PBEsol gives Ga$_5$N$_6$Y (space group #10) a theoretical density of 7.024 g/cc, a mean NN distance of 2.094 angstrom, a lattice parameter along the a axis of 5.302 angstrom, a unit-cell parameter b of 3.098 angstrom, a length of lattice vector c of 7.507 angstrom and an angle β between the conventional lattice vectors a and c of 90.47 degrees.
PET-MAD-S 1.6+D3(BJ) (machine-learned potential) predicts that Hf3Si3N8 (space group P-6) has a C$_{44}$ of 39.79 GPa, a VRH Poisson's ratio of 0.351, a longitudinal sound speed in the polycrystalline material of 5.609 km/s, a transverse elastic wave velocity in the polycrystal of 2.685 km/s and a Debye temperature derived from elastic moduli of 379.7 K.
PBEsol gives HfNZr (space group #65) (-1.6% equibiaxial strain in (100)) a longest N–neighbour distance in the first coordination sphere of 2.225 angstrom and a strain component in the direction normal to (100) of 0.923 %.
PBEsol gives AuCu$_7$O$_4$ (space group #10) a theoretical density of 7.412 g/cc, a mean NN distance of 1.850 angstrom, a lattice parameter along the a axis of 4.283 angstrom, a unit-cell parameter b of 5.922 angstrom, a length of lattice vector c of 6.240 angstrom and an angle β between the conventional lattice vectors a and c of 92.65 degrees.
r2SCAN predicts that N$_3$Sc$_2$Y (space group #63) (-2.25% strain along [010], no Poisson relaxation) has a calculated direct band gap of 0.899 eV.
SevenNet-l3i5 (machine-learned potential) gives Nb$_4$Ni$_3$P$_8$ (space group #115) a softest optical mode frequency at q = 0 (negative if unstable) of 55.28 cm⁻¹.
rev-vdW-DF2 gives cubic O$_3$PbTi a calculated direct band gap of 1.685 eV.
PBEsol gives ordered Mg$_{0.75}$Zn$_{0.25}$Se (space group #221) a longitudinal sound speed in the polycrystalline material of 5.135 km/s, a transverse elastic wave velocity in the polycrystal of 2.987 km/s and a Debye temperature derived from elastic moduli of 364.9 K.
PBEsol predicts that AsCdLiO$_4$ (space group #82) has an electron effective mass m* of 0.46 m_e.
PET-OMat-S (machine-learned potential) predicts that CoNiPt (space group #107) has a bulk modulus of 191 GPa.
PBEsol gives W2GeSi3 (space group Amm2) (+0.8% biaxial strain in the (001) plane) a DOS within ~0.2 eV of E$_F$ of 0.111 states/eV per atom, an E$_{strained}$ − E$_{unstrained}$ of 2.606 meV/atom and a direction-averaged in-plane stress σ$_{ip}$ (positive for tension) of 3.905 GPa.
PBE+D3(BJ) predicts that hcp Ag ((0001) in-plane biaxial strain of +3%, no out-of-plane cell relaxation) (remark: without LO-TO splitting) has a highest Γ-point phonon frequency of 167 cm⁻¹.
PBEsol gives CdO$_4$SnZn (space group #51) an enthalpy of formation of -1.5 eV/atom.
PBEsol predicts that BIn$_2$N$_4$Sc (space group #8) (same cell size and shape as Ga$_2$ScBN$_4$) has a calculated bandgap energy of 1.0 eV.
PBEsol predicts that Ba$_2$HfTe$_4$ (space group #139) has a theoretical density of 6.184 g/cc, a mean NN distance of 2.953 angstrom, a lattice parameter along the a axis of 5.480 angstrom, a length of lattice vector c of 17.23 angstrom and a mean distance d$_{avg}$ of the 6 nearest atoms from the Hf site of 2.787 angstrom.
WC gives BiPd (space group #14) (remark: doubtful: it includes the strain energy of another functional's geometry) a structural energy difference relative to the Cmc21 form of -5.05 meV/atom.
r2SCAN+rVV10 predicts that Mg6LuHf (space group P-6m2) (remark: doubtful: it includes the strain energy of another functional's geometry) has an enthalpy of formation of 0.1 eV/atom.
PBE predicts that ordered FeSn$_{0.5}$Si$_{0.5}$ (space group #187) has a DOS within ~0.4 eV of E$_F$ of 0.923 states/eV per atom, an electron spin polarization in an energy window around E$_F$ of -53.59 % and a max. atomic spin moment m$_s$ of 1.278 Bohr magnetons.
optB86b-vdW predicts that FeCoNi2 (space group Pmm2) (+1% uniaxial strain along [001]) has a total magnetic moment per atom of 1.4 μB per atom.
PBEsol predicts that a nanosheet of NbS$_2$Te$_2$W (remark: without LO-TO splitting) has a highest Γ-point phonon frequency of 348 cm⁻¹.
PBE gives NaCl-type AlSb a DOS within ~0.2 eV of E$_F$ of 0.589 states/eV per atom, a mean carrier speed at the Fermi energy of 8.778 10⁵ m/s and a ΔE relative to the ZB phase of 215.8 meV/atom.
WC predicts that CoNi3Ge2Si2 (space group Pm) has a DOS within ~0.2 eV of E$_F$ of 0.310 states/eV per atom.
PBEsol gives NbMoN2 (space group P-3m1) (at 10 GPa) a DOS within ~0.2 eV of E$_F$ of 0.339 states/eV per atom.
SevenNet-l3i5 (machine-learned potential) gives Be$_3$CaO$_8$ (space group #148) (remark: without LO-TO splitting) a highest Γ-point phonon frequency of 1599 cm⁻¹.